Calculated properties

crystal	symmetry	case	functional	total magnetic moment per cell [Bohr magnetons]	largest on-site spin moment [Bohr magnetons]
rhombohedral CaNi4O8	#166	Ag_Ni (site 1 of 2), 1 in 8	HSE06	3	1.732